Calculated properties

formula  symmetry  functional  net magnetization [Bohr magnetons per atom]
BeNa₂C₄  I-42d  DFT-PBEsol  0.00
PdBa₂F₆  Cmce  DFT-r2SCAN  0.00
Sr₂GeTcO₆  P2₁/c  DFT-r2SCAN  0.00
CuMnGe  Pnma  DFT-r2SCAN  0.00
CoFe₂B  Pnma  DFT-PBE  1.30
NbSBr  Imm2  r2SCAN+rVV10  0.00
Bi5Te4I  R3m  r2SCAN+D4  0.00
BiCaSrS₄  P-1  r2SCAN+rVV10  0.00
V₂CrCl₆  Pc  r2SCAN+U+rVV10  0.00
CoF3  C2/m  PBE+U  0.00
Tc₂TiO₆  P2₁/c  DFT-r2SCAN  0.00
IrPdF₆  R-3  DFT-r2SCAN  0.00